- chromium vanadate (CrVO4) [I41md, #109], (110)-oriented surface, 9.1 Å thick layer: SevenNet-0 (machine-learned potential) specific surface energy 0.59 J/m2
- TiSnSe4 [P2/m, #10]: MACE-MPA-0 (machine-learned potential) (remark: doubtful: it includes the strain energy of another functional's geometry) formation energy -0.68 eV per atom
- famatinite-type Cu3SbSe4, Cu-site Cd (site 1 of 2), 16.7% Cd substitution: DFT-PBEsol (remark: doubtful: the average over energy may be far from the value at the Fermi level itself, and can even change the other way) electronic DOS in a window of about ±0.4 eV centered on the Fermi energy 0.407 states/eV per atom
- CdHgS2 [R3m], (11-20) surface, 4.1 Å film: DFT-PBEsol ionisation energy 5.73 eV
- α-cesium hydrogen difluoride, Cs-site K, substituted fraction x = 1/8: DFT-PBE a 6.197 Å, c 7.805 Å, average distance from the impurity site to the 8 nearest atoms 2.944 Å, relative change in mean atomic volume -3.252 %
- ordered CdSe0.4Te0.6 [Cm, #8]: DFT (LDA) (remark: doubtful: it includes the strain energy of another functional's geometry) formation energy -0.40 eV per atom
- MgCuO2 (001) surface [I41/amd, #141], 4.5 Å thick layer: DFT (LDA) average nearest-neighbor distance ⟨d_NN⟩ 2.000 Å, min. internuclear distance 2.000 Å
- In2GaAsP2 [Cc, #9]: WC (remark: doubtful: it includes the strain energy of another functional's geometry) formation energy -0.25 eV per atom
- beta-GaS [P63/mmc], sheet, 1 layer: DFT-r2SCAN (remark: doubtful: it includes the strain energy of another functional's geometry) formation energy -0.77 eV per atom
- SnGeSb2Te5 [Cm], (010) surface, 12.4 Å film: DFT (LDA) calculated direct gap E_g,dir 0.540 eV
- SnSi5 [Imm2, #44]: DFT-PBE (remark: doubtful: it includes the strain energy of another functional's geometry) formation energy 0.08 eV per atom
- ordered Ga0.5In1.5O3 [R3, #146], neutral vacant In site (site 1 of 3), 40 atoms per supercell, pure elements as reference: revPBE (remark: doubtful: it includes the strain energy of another functional's geometry) formation enthalpy 7.90 eV
- HfZrTaSe6, Se-site Bi (next to 2 Ta and 1 Zr) in a sheet, substituted fraction x = 1/18: DFT-PBEsol a 3.604 Å, lattice parameter b 18.81 Å, thickness d from the bottommost to the topmost atom 3.696 Å, average distance from the impurity site to the 3 nearest atoms 2.957 Å, ΔA_atom/A_atom -0.373 %
- GaInO3 (11-20) surface [R3c, #161], 10.5 Å thick layer: DFT-PBEsol electron affinity 5.63 eV
- ordered InSe0.25S0.75 [Pm, #6], S-site N (site 1 of 3), substituted fraction x = 1/12: DFT-PBEsol (remark: doubtful: the k-points may have missed a band edge, or a crossing of bands) calculated width of the largest electronic gap close to E_F 0.464 eV, calculated HOMO-LUMO gap 0.000 eV
- ordered W0.5Mo0.5Te1.5Se0.5, sheet: PET-OMAD-S (machine-learned potential) formation energy -0.25 eV per atom
- AgCoGaO3 [Pmn21], (100) surface, 4.0 Å film: DFT-PBE magnetic moment per atom 0.52 Bohr magnetons per atom
- Nb4C4N [Cm, #8]: DFT-PBEsol average distance from N to its 4 nearest neighbors 2.170 Å, average distance from C to its 4 nearest neighbors 2.172 Å
- TlGaTeSe [Ama2], As substituting for Se (site 2 of 2), 1 in 8: DFT-r2SCAN a 6.683 Å, lattice parameter b 11.74 Å, c 11.81 Å, average distance from the impurity site to the 2 nearest atoms 2.468 Å, relative change in mean atomic volume -1.365 %
- ordered Hf0.5Zr0.5O2, (001) film, ~7 Å thick ({100} of the parent tetragonal lattice): DFT-PBE electron affinity 2.07 eV
- TaW2C3 (11-20) surface [P-6m2, #187], 4.4 Å thick layer: DFT-PBEsol specific surface energy 3.81 J/m2
- TiNiSi (100) surface [P4/nmm, #129], 9.0 Å thick layer: DFT (LDA) (remark: doubtful: it includes the strain energy of another functional's geometry) specific surface energy 2.94 J/m2
- Ta2Nb3TiC6 [Pm, #6], C-site Cl (next to 1 Nb, 4 Ta and 1 Ti), 16.7% Cl substitution: DFT-r2SCAN a 5.684 Å, lattice parameter b 3.207 Å, c 7.975 Å, average distance from the impurity site to the 6 nearest atoms 2.582 Å, relative change in mean atomic volume 9.608 %
- TiNbO4 (010) surface [Pnc2, #30], 9.3 Å thick layer: DFT-PBEsol ionisation energy 4.64 eV